DFT results

barium cadmium bismuth arsenide (Ba4Cd2BiAs3) (Cm, monoclinic)
functional: DFT-r2SCAN
formation enthalpy: -1.1 eV atom⁻¹

RbNaAg2Se2 (P-3m1)
functional: DFT-PBEsol
elastic stiffness coefficient c44: 14.18 GPa
Poisson's ratio (Voigt–Reuss–Hill average): 0.296
longitudinal wave velocity of the polycrystalline aggregate: 3.192 km/s
transverse sound velocity v_t of the polycrystalline aggregate: 1.718 km/s
Debye characteristic temperature from elastic data: 195.4 K

intermetallic V5Mg (Cmmm, orthorhombic)
functional: r2SCAN+D3(BJ)-ATM
DOS near E_F (about ±0.2 eV): 0.925 states/eV per atom

Se5 Sn3 Te1 (R3, rhombohedral), -1.5% (0001) biaxial strain
functional: r2SCAN+rVV10+SOC
calculated energy gap: 0.4 eV

ordered PtAl0.5Ga0.5Ge (P-4m2, tetragonal)
functional: MS-B86bl
energy of mixing ΔE_mix (reference states: PtGaGe and PtAlGe, both in space group F-43m): -0.871 meV per atom

In3NAsSb (P3m1), +0.5% uniaxial strain along [1-100]
functional: DFT-HSE06
calculated energy gap: 0.0 eV

CaTiIr2 (P4/mmm)
functional: DFT-PBEsol
ρ(300 K): 5 μΩ·cm

yttrium scandium indium nitride (YScIn2N4) (I4/mmm, tetragonal)
functional: DFT (LDA)
mean atomic volume: 12 Å³ per atom

Mg6 O3 S1 Se2 (P1, triclinic), under an applied pressure of 6 GPa
functional: G0W0+BSE
index of refraction at 589 nm (excitons included): 2.139

GaAl3Sb3As (Pmm2)
functional: DFT-HSE06
m_h* (harmonic average over directions): 0.189 m0
shear modulus (VRH average): 35.41 GPa
E_VRH: 88.51 GPa
largest normal-mode wavenumber at the simulation cell's Brillouin-zone center: 350.6 cm-1
energy of mixing ΔE_mix (reference states: GaAl3As4 and GaAl3Sb4, both in space group Pmm2): 27.86 meV per atom
Poisson's ratio (Voigt–Reuss–Hill average): 0.250

ordered In0.5Al0.5As0.5Sb0.5 (Pmm2, orthorhombic), uniaxial strain ∥ [010]: +2.4%
functional: DFT-HSE06
calculated energy gap: 0.6 eV

tantalum antimonide (Ta3Sb2) (R-3m, rhombohedral)
functional: MACE-MPA-0 (machine-learned potential)
elastic stiffness coefficient c11: 193.5 GPa
elastic stiffness coefficient c12: 136.6 GPa
elastic stiffness coefficient c13: 83.95 GPa
elastic stiffness coefficient c33: 159.1 GPa
elastic stiffness coefficient c44: 8.63 GPa